First-principles data

According to HSE, C18H13NO4 [P-1, triclinic] has a computed band gap of 3.65 eV.
According to r²SCAN, TlBa2PaO6 [C2/m, monoclinic] has an electron density of states mass of 3.2 m_e, an effective density of conduction states at 300 K of 1.4e+20 per cm³, a distance to the next conduction band of 0.44 eV, a hole mass of 1.1 m_e, a hole density of states mass of 3.4 m_e and an effective density of valence states at 300 K of 1.6e+20 per cm³.
According to r²SCAN, La3Mg3Ni2 [C2/m] has an interband ε2 (3 eV) of 10 and an interband ε2 (5 eV) of 5.1.
At the r2SCAN+rVV10 level, CH3EuO7S [P4_1, tetragonal] shows a shear modulus of 30.4 GPa, a Young's modulus of 78.3 GPa, a Poisson ratio of 0.29, a density of 3.78 g/cm³, a hydrostatic bulk modulus of 61.5 GPa and a universal anisotropy index of 0.41.
At the r2SCAN+rVV10 level, NpI4 [C2/c, monoclinic] shows a volume of 43.8 Å³ per atom.
At the r2SCAN+rVV10 level, germanium phosphide [P-3m1, trigonal] shows an interband ε2 (3 eV) of 6.4 and an interband ε2 (5 eV) of 20.
According to r2SCAN+U, BaCo(CO3)F2 [P63] has an energy above hull of 11 meV/atom and a density of 4.85 g/cm³.
At the r2SCAN+rVV10 level, Ca2HgBr6 [C2/m, monoclinic] shows a hole density of states mass of 6.4 m_e, an effective density of valence states at 300 K of 4e+20 per cm³ and a distance to the next valence band of 0.00 eV.
According to r2SCAN+rVV10, antimony-121 Mössbauer spectra of Cs3Ag3Sb2 [R-3m, rhombohedral] has an isomer shift against InSb (Sb) of 0.86 mm/s, a quadrupole coupling (Sb) of -2.20 mm/s, a field gradient Vzz (Sb) of 5.02 ×10²¹ V/m² and a field gradient's asymmetry (Sb) of 0.00.
At the r²SCAN level, MgPt5Bi [P4/mmm, tetragonal] shows a permittivity at 633 nm (ε1) of -9.0 and a permittivity at 633 nm (ε2) of 32.
According to r2SCAN shifted to the HSE06 gap, Li2ScPuO6 [R3, rhombohedral] has an onset of direct absorption at 1 per μm of 3.15 eV, a computed onset above band gap of 0.08 eV, an onset of direct absorption at 10 per μm of 3.33 eV, a direct absorption at 589 nm of 0.00 per μm and an efficiency of an ideal solar cell 0.5 μm thick by direct absorption of 3.1 %.
According to r²SCAN, ZrPtZn2 [Cmcm, orthorhombic] has a unscreened plasma energy of free electrons of 4.06 eV, a least unscreened plasma energy over polarisations of 3.72 eV, a lowest plasmon of 14.86 eV, a plasmonic quality −ε1/ε2 at 633 nm of 0.08, a sunlight absorbed by an opaque piece of 39 % and a daylight through a 10 nm film of 23 %.
At the r2SCAN+rVV10 level, rock-salt thallous chloride [Fm-3m, cubic] shows a bulk modulus of 25 GPa. Experiment gives TlCl (cubic, Pm-3m) a bulk modulus of 23.6 GPa (single crystal, 293 K, from single-crystal elastic constants).
At the r2SCAN shifted to the HSE06 gap level, Li2EuGeS4 [I-42m, tetragonal] shows a refractive index at long wavelengths of 2.18, an electronic permittivity of 4.74, a refractive index at 589 nm of 2.32, a birefringence at long wavelengths of 0.030, a birefringence at 589 nm of 0.045 and an onset of direct absorption at 1 per μm of 2.23 eV.
According to r²SCAN, Ni3ZnSi5 [C2/c, monoclinic] has a permittivity at 633 nm (ε1) of 4.7 and a permittivity at 633 nm (ε2) of 8.0.
According to r²SCAN, Sr3In7Ga4 [C2/m, monoclinic] has a resistivity times mean free path along worst axis of 29.7 ×10⁻¹⁶ Ω m².